DFT results

- B2 ScIr (space group Pm-3m): r2SCAN+SOC (remark: The undoped crystal's own electrons and holes change the coefficient by 10 μV/K or more up to 10²⁰ per cm³ at 300 K, up to 10²¹ at 600 K and up to 10²¹ at 900 K, and the second set's often at heavier doping and lower temperature too. Those values, of which some even have their sign reversed, hang on the overlap, and on giving electrons and holes the same relaxation time. HSE06 gives these bands no gap) Seebeck coefficient S (undoped, DOS scattering, 300 K) 30 uV/K, Seebeck coefficient S (undoped, DOS scattering, 600 K) 51 uV/K, Seebeck coefficient S (undoped, DOS scattering, 900 K) 58 uV/K
- strontium trisulfide (space group P-42₁m): r2SCAN+SOC Seebeck coefficient S (undoped, DOS scattering, 900 K) -901 uV/K
- MgAu₂O₄ (space group I4₁/a): r2SCAN+SOC Seebeck coefficient S (undoped, DOS scattering, 900 K) 785 uV/K
- Ba2TeSe5 (space group Cm): r2SCAN+SOC (remark: The undoped crystal's own electrons and holes change the coefficient by 10 μV/K or more up to 10¹⁸ per cm³ at 600 K and up to 10¹⁹ at 900 K, and the second set's often at heavier doping and lower temperature too. Those values, of which some even have their sign reversed, hang on the gap, and on giving electrons and holes the same relaxation time. r2SCAN usually makes a gap too narrow. HSE06 gives these bands a gap of 0.99 eV) Seebeck coefficient S (undoped, DOS scattering, 300 K) -589 uV/K, Seebeck coefficient S (undoped, DOS scattering, 600 K) -403 uV/K, Seebeck coefficient S (undoped, DOS scattering, 900 K) -292 uV/K
- AuAlTe (space group C2/m): HSE06+SOC Seebeck coefficient S (undoped, DOS scattering, 300 K) 8 uV/K, Seebeck coefficient S (undoped, DOS scattering, 600 K) 24 uV/K, Seebeck coefficient S (undoped, DOS scattering, 900 K) 37 uV/K
- CuAu-ordered GaSb₀.₅As₀.₅: r2SCAN+SOC (remark: The undoped crystal's own electrons and holes change the coefficient by 10 μV/K or more up to 10¹⁹ per cm³ at 600 K and up to 10¹⁹ at 900 K, and the second set's often at heavier doping and lower temperature too. Those values, of which some even have their sign reversed, hang on the gap, and on giving electrons and holes the same relaxation time. r2SCAN usually makes a gap too narrow. HSE06 gives these bands a gap of 0.47 eV) Seebeck coefficient S (undoped, DOS scattering, 300 K) -247 uV/K, Seebeck coefficient S (undoped, DOS scattering, 600 K) -128 uV/K, Seebeck coefficient S (undoped, DOS scattering, 900 K) -94 uV/K
- stannite Cu2ZnSiTe4 (space group I-42m): HSE06+SOC Seebeck coefficient S (undoped, DOS scattering, 600 K) -380 uV/K, Seebeck coefficient S (undoped, DOS scattering, 900 K) -270 uV/K
- Ba₂HfSe₂S₂ (space group I4/mmm): HSE06+SOC Seebeck coefficient S (undoped, DOS scattering, 600 K) -903 uV/K, Seebeck coefficient S (undoped, DOS scattering, 900 K) -728 uV/K
- cubic inverse perovskite Ca₃SiO: HSE06+SOC Seebeck coefficient S (undoped, DOS scattering, 300 K) -120 uV/K, Seebeck coefficient S (undoped, DOS scattering, 600 K) -45 uV/K, Seebeck coefficient S (undoped, DOS scattering, 900 K) -15 uV/K
- Bi2TeS2 (space group R3m): r2SCAN+SOC (remark: The undoped crystal's own electrons and holes change the coefficient by 10 μV/K or more up to 10¹⁸ per cm³ at 300 K, up to 10¹⁹ at 600 K and up to 10²⁰ at 900 K, and the second set's often at heavier doping and lower temperature too. Those values, of which some even have their sign reversed, hang on the gap, and on giving electrons and holes the same relaxation time. r2SCAN usually makes a gap too narrow. HSE06 gives these bands a gap of 0.31 eV) Seebeck coefficient S (undoped, DOS scattering, 300 K) -316 uV/K, Seebeck coefficient S (undoped, DOS scattering, 600 K) -196 uV/K, Seebeck coefficient S (undoped, DOS scattering, 900 K) -144 uV/K
- O3-NaRhO₂ (space group R-3m): r2SCAN+SOC (remark: The undoped crystal's own electrons and holes change the coefficient by 10 μV/K or more up to 10¹⁸ per cm³ at 900 K, and the second set's often at heavier doping and lower temperature too. Those values hang on the gap, and on giving electrons and holes the same relaxation time. r2SCAN usually makes a gap too narrow. HSE06 gives these bands a gap of 3.22 eV; The holes are so heavy that they may hop rather than move in bands, which the calculation assumes) Seebeck coefficient S (undoped, DOS scattering, 900 K) -908 uV/K
- Sr₅Sb₃F (space group I4/mcm): HSE06+SOC Seebeck coefficient S (undoped, DOS scattering, 600 K) 605 uV/K, Seebeck coefficient S (undoped, DOS scattering, 900 K) 384 uV/K
- Sr3Al2MoO9 (space group P-3m1): r2SCAN+SOC Seebeck coefficient S (undoped, DOS scattering, 900 K) 192 uV/K